triclinic Cd2Ag5 (space group P-1), lattice fixed to that of Ag5Zn2 by r2SCAN => electronic density of states near the Fermi level (within about 0.2 eV) 0.261 states/eV per atom
Nb6CuAsP (space group P-6), +2.4% biaxial strain in the (0001) plane by HSE06 => electronic density of states near the Fermi level (within about 0.2 eV) 0.606 states/eV per atom, elastic strain energy 13.84 meV/atom, mean in-plane stress σ∥ (positive = tensile) 6.192 GPa
trigonal NiCo2Mo3Si3 (space group P3m1), -2% [1-100] uniaxial strain by r2SCAN => electronic density of states near the Fermi level (within about 0.2 eV) 0.516 states/eV per atom, elastic strain energy 1.833 meV/atom, tension-positive uniaxial stress -2.323 GPa
tetragonal CuAuPt4Co2 (space group P4mm) by HSE06 => electronic density of states near the Fermi level (within about 0.2 eV) 0.349 states/eV per atom, spin polarization P close to the Fermi level -26.12 %, maximum local spin moment 2.420 Bohr magnetons
Ge7C (space group Pmm2) by optB88-vdW => electronic density of states near the Fermi level (within about 0.2 eV) 0.066 states/eV per atom
monoclinic PdCuLi2K2S4 (space group Cm) by BEEF-vdW => electronic density of states near the Fermi level (within about 0.2 eV) 0.259 states/eV per atom
Pt8Zr (space group I4/mmm) by v2-sregTM => electronic density of states near the Fermi level (within about 0.2 eV) 0.921 states/eV per atom
hexagonal KRb2As (space group P63/mmc), ε_biax = +0.5% in the (0001) plane by PBEsol => electronic density of states near the Fermi level (within about 0.2 eV) 0.625 states/eV per atom, elastic strain energy 0.170 meV/atom, mean in-plane stress σ∥ (positive = tensile) 0.153 GPa
Fe2Pd3Ni3 (space group Pmmm), -1% biaxial strain in the (001) plane by r2SCAN+rVV10 => electronic density of states near the Fermi level (within about 0.2 eV) 0.601 states/eV per atom, spin polarization P close to the Fermi level -56.04 %, maximum local spin moment 3.406 Bohr magnetons, orbital moment of the most magnetic element 0.048 Bohr magnetons, elastic strain energy 2.220 meV/atom, mean in-plane stress σ∥ (positive = tensile) -2.824 GPa
tetragonal ZrHfCN (space group P4mm) by optB88-vdW => electronic density of states near the Fermi level (within about 0.2 eV) 0.210 states/eV per atom
orthorhombic Si2C3 (space group Imm2), 1 GPa by optB88-vdW => electronic density of states near the Fermi level (within about 0.2 eV) 0.134 states/eV per atom
Zn8Pb (space group I4/mmm) by LDA => electronic density of states near the Fermi level (within about 0.2 eV) 0.288 states/eV per atom
monoclinic GaInSe2Te (space group Cm) by r2SCAN+D3(BJ) => electronic density of states near the Fermi level (within about 0.2 eV) 0.099 states/eV per atom
trigonal Mo2Ta2CN3 (space group P3m1) by SCAN => electronic density of states near the Fermi level (within about 0.2 eV) 0.308 states/eV per atom
orthorhombic Co5Zr (space group Cmmm) by WC => electronic density of states near the Fermi level (within about 0.2 eV) 0.901 states/eV per atom, spin polarization P close to the Fermi level -45.19 %, maximum local spin moment 1.320 Bohr magnetons
rhombohedral Co3RuGeSi3 (space group R3), under biaxial strain of -3% in the (0001) plane, other dimensions fixed by PBEsol => electronic density of states near the Fermi level (within about 0.2 eV) 0.598 states/eV per atom, spin polarization P close to the Fermi level -24.92 %, maximum local spin moment 0.239 Bohr magnetons, elastic strain energy 35.84 meV/atom, mean in-plane stress σ∥ (positive = tensile) -17.82 GPa
tetragonal Mo3W4 (space group I4/mmm) by LDA (VWN) (remark: doubtful) => electronic density of states near the Fermi level (within about 0.2 eV) 0.505 states/eV per atom
tetragonal Cu3Ti2 (space group I4/mmm), +1.5% shear, axes [001] and [100] by PBEsol => electronic density of states near the Fermi level (within about 0.2 eV) 0.919 states/eV per atom, spin polarization P close to the Fermi level -3.83 %, maximum local spin moment 0.261 Bohr magnetons, elastic strain energy 0.729 meV/atom, τ_shear 1.157 GPa
hexagonal Bi2GaZr3Hf3 (space group P-62m) by LAK => electronic density of states near the Fermi level (within about 0.2 eV) 0.344 states/eV per atom
hexagonal InPt2 (space group P63/mmc) by HSE06 => electronic density of states near the Fermi level (within about 0.2 eV) 0.201 states/eV per atom
MoPt3Cu2 (space group P4/mmm), -0.5% biaxial strain in the (001) plane by r2SCAN-L => electronic density of states near the Fermi level (within about 0.2 eV) 0.606 states/eV per atom, elastic strain energy 0.622 meV/atom, mean in-plane stress σ∥ (positive = tensile) -1.267 GPa
orthorhombic CrTi6Sb2 (space group Amm2), -1% [001] uniaxial strain by PBEsol => electronic density of states near the Fermi level (within about 0.2 eV) 1.054 states/eV per atom, elastic strain energy 0.134 meV/atom, tension-positive uniaxial stress -0.707 GPa
ScP (space group P-6m2), +3% uniaxial strain along [11-20] by rSCAN => electronic density of states near the Fermi level (within about 0.2 eV) 0.123 states/eV per atom
Rh2CoPtAl4 (space group R-3m), +1% biaxial strain in the (0001) plane by HSE06 => electronic density of states near the Fermi level (within about 0.2 eV) 0.149 states/eV per atom, spin polarization P close to the Fermi level 25.57 %, maximum local spin moment 1.684 Bohr magnetons